| compound | symmetry | case | functional | remark | result |
|---|---|---|---|---|---|
| m-HfO2 | - | In at the Hf position paired with N at the O position, ground-state structure at each charge state q | DD-r2SCAN | not checked against measurements | trap level E_t − E_v (4+/3+) 0.92 eV; pressure coefficient of the (+4/+3) charge transition level with respect to the valence band edge -20 meV/GPa; rate of change with pressure of E_C − E_T for the (+4/+3) level 28 meV/GPa |
| hydroxylated low-quartz SiO2(0001) with 9.7 geminal Si-OH per nm² | - | etch step (*O)2SiF(OH) + HF(g) + NH3(g) → (*O)SiF2(OH) + *OH + NH3(g) (HF breaking the Si-O back bond, with NH3 as the proton's relay), surface unit cell of 1.44 nm² | ωB97M-V//r2SCAN+rVV10 | not checked against measurements | ΔE (separated reactants → separated products) -0.33 eV; reaction energy with products still adsorbed, relative to the separated reactants -0.38 eV; E_des(product) 0.05 eV |
| Ir(hfac)(CO)2 adsorbed on Ir(211) precovered with 5.5 O per nm² | - | 1.82 nm² cell, hfac: hexafluoroacetylacetonate | rev-vdW-DF2 | this method missed its lab check on clean surfaces; the layer rearranges into a higher form than its reference, and a lower one may exist; an adsorbed state may be short-lived; the search may have missed a lower arrangement of the layer | shift in adsorption energy vs. the clean surface (positive if weaker) 2.49 eV |
| LaCl3(10-10) | - | reaction La* + PF3(g) → La(PF3)* at a top La atom (originally bonded to 8 Cl), 1.96 nm² cell | HSE06-D3(BJ)//r2SCAN+rVV10 | not checked against measurements | ligand-uptake reaction energy -0.56 eV |
| zinc-blende InP | F-43m | Fe on In's site, charge -1, spin 2, about D2d symmetry, nucleus: In with 4 P at 2.54 to 2.57 Å, 4.12 Å from the atom with the most spin, mean of 4 alike | HSE06 hybrid DFT | - | site spin magnetisation (Voronoi-cell integration) 0.013 electrons; atomic s spin population ρ_s (PAW sphere) 0.004 electrons; net p-electron spin within the atom's projector augmented-wave sphere 0.008 electrons; d contribution to the site's PAW-sphere spin magnetisation 0.002 electrons |
| pristine Co(0001) | - | ordered monolayer of the carboxylic acid C13H10O2 (R-COOH → RCOO* + ½ H2, R = biphenyl-4-yl) | optB88-vdW on rev-vdW-DF2 geometries | not checked against measurements; a small difference, which magnifies errors | ΔE_rxn per additional molecule for a coverage change from 3.17 to 3.81 nm⁻² (exothermic if negative) -2.7 eV; ΔE_rxn per additional molecule for a coverage change from 3.81 to 4.76 nm⁻² (exothermic if negative) -2.4 eV |
| non-crystalline In–Ga–Zn oxide with [In]:[Ga]:[Zn] = 1:2:1 | - | Zn atom (bonded to 4 O; to 5 O without the defect; 2.42 Å from the defect) at an O vacancy (charge +2; the missing O was bonded to 1 In, 2 Ga and 1 Zn; nearest metals In at 2.2 Å, Ga at 2.3 Å, Ga at 2.3 Å, Zn at 2.4 Å and Ga at 3.2 Å) | r2SCAN meta-GGA | such values missed their lab check; a learned potential made the glass; includes a lasting rearrangement of the glass | ⁶⁷Zn quadrupolar coupling constant C_Q -23.2 MHz; quadrupole asymmetry parameter η 0.47 |
| CH3CH(CH3)CH3 on Al/Cu-terminated η2-CuAl(001) (axis setting b < c < a) | - | - | optB88-vdW//rev-vdW-DF2 | the same calculation in rev-vdW-DF2 missed its lab check | adsorption energy E_ads (negative = bound) -0.48 eV; formation energy relative to CH4(g) and H2(g) 1.42 eV |